| Formula | Space group | Method | Remark | Energy relative to the composition-weighted average of BaSnO₃ and BaZrO₃ in their R3̄c forms [meV atom⁻¹] |
|---|---|---|---|---|
| Ba₂ZrSnO₆ | R3̄, no. 148 | SevenNet-0 (machine-learned potential) | doubtful | -30.12 |